Cd1 O6 Pb1 Te1 in No. 149 by r2SCAN+rVV10 → bulk modulus 121 GPa
C54 TiSi2 in Fddd by r²SCAN → elongation of the equilibrium shape 1.07, flatness of the equilibrium shape 1.17, share of the equilibrium shape on its main form of face 57 %, mean surface energy of the equilibrium shape 1.75 J/m², formation energy of a 5 nm particle -0.329 eV per atom, sphericity of the equilibrium shape 0.94
Bi1 Cu1 O2 in No. 11 by r2SCAN+U+rVV10 → bulk modulus 54 GPa
LuCuThS4 in P4122 by r²SCAN → energy of formation -1.78 eV per atom
Al1 Co2 P1(001) surface in No. 123, slab: large by the study of adsorption in BEEF-vdW (on RPBE's structures) → spread of the adsorption energy of COOH over BEEF-vdW's ensemble 0.18 eV, spread of the adsorption energy of HCOO over BEEF-vdW's ensemble 0.20 eV, spread of the adsorption energy of COOH less that of HCOO over BEEF-vdW's ensemble 0.10 eV
Ti7Ir6Pt3N3 in Pm-3m, (110) surface by r²SCAN → surface energy 2.46 J/m²
Ca3 F2 N2 Sr1 in No. 13 by HSE06 → net moment 0.00 μB per atom
Co4 Ni1 Te10 in No. 12 by r²SCAN → energy above competing phases 36 meV/atom, states at Fermi level 0.46 per eV per atom